First-principles data

- RuRhTe4 (space group P21/c): vdW-DF3-opt1 calculated VBM–CBM gap 0.00 eV
- PbCdSn2Se4 (space group No. 12): MS-PBEl calculated VBM–CBM gap 0.43 eV
- VTaO4 (space group No. 109): HSE calculated widest band gap in the vicinity of the Fermi level 2.745 eV, calculated energy of the lowest unoccupied state relative to the highest occupied state 2.745 eV, maximum local spin moment 1.863 μB
- MgMnCu2S4(100) surface (space group No. 121), 10.6 Å thin film: DFT-LDA net spin moment 0.50 Bohr magnetons per atom
- TaAu2Cu(110) surface (space group No. 123), 8.2 Å thin film: r2SCAN+SOC workfunction 4.70 eV
- ScGa3Al2N6 (space group No. 115), V_N× (site 2 of 3), 48-atom supercell: GGA-PBEsol (remark: doubtful: the moment doesn't fit the electron count, so bands are partly filled on this k-mesh) calculated widest band gap in the vicinity of the Fermi level 1.812 eV, calculated energy of the lowest unoccupied state relative to the highest occupied state 0.000 eV
- tetragonal PtS, Bi_Pt, 1 out of 16: WC substitutional energy 1.03 eV
- GaAlP2 (space group C2), Pb substituting for Al (site 2 of 3), 1 in 9: DFT-LDA (remark: doubtful: it includes the strain energy of another functional's geometry) substitutional energy 2.62 eV
- KMg4Bi3 (space group No. 123), Mg_i×, 32-site supercell, all Δμ = 0 relative to the elemental phases: PET-OMat-S (machine-learned potential) defect formation enthalpy ΔHf 0.75 eV
- WIr2Al (space group P4/mmm), (110) surface, 4.0 Å film: SCAN+rVV10 workfunction 5.05 eV
- PbS2, slab cut parallel to the (010) plane, film thickness ~10 Å: r²SCAN VBM depth below vacuum 4.31 eV
- LuAg4(110) surface (space group No. 87), 9.4 Å thin film: r2SCAN+SOC workfunction 4.18 eV
- GaAl7P4As4 (space group No. 1), Ga_As× (site 1 of 4), 32-atom supercell: r²SCAN mean outward relaxation of the nearest neighbours around the defect 0.042 angstrom, largest host-atom relaxation distance 0.100 angstrom
- Rb2KOCl (space group Cmcm), (110) surface, 7.9 Å film: HSE surface formation energy 0.21 J m⁻²
- Au5Cu4Ge(101) surface (space group No. 123), 12.2 Å thin film: r²SCAN workfunction 4.65 eV
- pyrite-type RuO2, As_Ru, 1 out of 8: r²SCAN D(E) averaged from about 0.4 eV below to about 0.4 eV above EF 0.560 states/eV per atom